- Li2Fe3NbO8 [Cc]: r2SCAN+U largest atomic moment 3.96 μB, magnetisation 0.39 T, lead of parallel spins over the best other order -80 meV per magnetic atom
- tetragonal Ba2AgIrO6 [I4/m, no. 87]: DFT-r2SCAN largest atomic moment 1.03 μB, magnetisation 0.00 T